La3In2Ga (P-3m1) was studied in PET-OMAD-S (machine-learned potential) (remark: without LO-TO splitting), where its highest-frequency Γ mode without LO–TO splitting equals 130 cm^-1.
WMoC (P-3m1) was studied in MACE-MPA-0 (machine-learned potential) (remark: without LO-TO splitting), where its highest-frequency Γ mode without LO–TO splitting equals 457 cm^-1.
YAu4Zn3 (R-3m) was studied in PET-MAD-S 1.6 (machine-learned potential) (remark: without LO-TO splitting), where its highest-frequency Γ mode without LO–TO splitting equals 172 cm^-1.
TiTa4Mn5 (P4/mmm) was studied in PET-OMat-S (machine-learned potential) (remark: without LO-TO splitting), where its highest-frequency Γ mode without LO–TO splitting equals 317 cm^-1.
Pt4Cu5Al (P-1) was studied in GGA-PBEsol (remark: without LO-TO splitting), where its highest-frequency Γ mode without LO–TO splitting equals 324 cm^-1.
Within PET-OMAD-S (machine-learned potential), Pd2In (C2/m) (remark: without LO-TO splitting) is found to have a highest-frequency Γ mode without LO–TO splitting of 197 cm^-1.
SrThCl6 (R-3) was studied in GGA-PBEsol (remark: without LO-TO splitting), where its highest-frequency Γ mode without LO–TO splitting equals 303 cm^-1.
Within MACE-MPA-0+D3(BJ) (machine-learned potential), Mg2VI6 (C2/m) (remark: without LO-TO splitting) is found to have a highest-frequency Γ mode without LO–TO splitting of 257 cm^-1.
Within rVV10, W3Mo2S10 (Cm) (remark: without LO-TO splitting) is found to have a highest-frequency Γ mode without LO–TO splitting of 428 cm^-1.
LaPdSi (I41md) was studied in PET-OMAD-S (machine-learned potential) (remark: without LO-TO splitting), where its highest-frequency Γ mode without LO–TO splitting equals 306 cm^-1.
Within GGA-PBEsol, Ti3FeIr2 (P4/mmm) (remark: without LO-TO splitting) is found to have a highest-frequency Γ mode without LO–TO splitting of 323 cm^-1.
Within MEAM (force field), Mg2Y (I4_1/amd) (remark: without LO-TO splitting) is found to have a highest-frequency Γ mode without LO–TO splitting of 208 cm^-1.
Ba2SrAu6 (P6/mmm) was studied in PET-OMAD-S (machine-learned potential) (remark: without LO-TO splitting), where its highest-frequency Γ mode without LO–TO splitting equals 132 cm^-1.
Within SevenNet-0 (machine-learned potential), MnPd4Al5 (P4/mmm) (remark: without LO-TO splitting) is found to have a highest-frequency Γ mode without LO–TO splitting of 315 cm^-1.
Within SevenNet-l3i5 (machine-learned potential), HfTi2O (Cmmm) (remark: without LO-TO splitting) is found to have a highest-frequency Γ mode without LO–TO splitting of 460 cm^-1.
CaMg2Y3 (P4/mmm) was studied in GGA-PBEsol (remark: without LO-TO splitting), where its highest-frequency Γ mode without LO–TO splitting equals 232 cm^-1.